GaZnZr2 (P4/mmm, No. 123) was studied in r²SCAN, where its 4d-projected electron count per Zr site in the occupied bands equals 3.3, its E_F-referenced center of mass of the occupied Zr 4d partial DOS equals -1.79 eV, its 3d-projected electron count per Zn site in the occupied bands equals 9.9, its E_F-referenced center of mass of the occupied Zn 3d partial DOS equals -7.32 eV, its 4s-projected electron count per Ga site in the occupied bands equals 1.2 and its E_F-referenced center of mass of the occupied Ga 4s partial DOS equals -6.80 eV.

Ni2Si2Zr (P4/nmm, No. 129) was studied in r²SCAN, where its zirconium electric field gradient (V_zz) equals 3.32 ×10²¹ V/m², its Zr quadrupolar asymmetry parameter η_Q equals 0.00, its absolute value of eQV_zz/h at the zirconium nucleus equals 14.1 MHz and its highest-frequency Zr NQR line equals 4.24 MHz.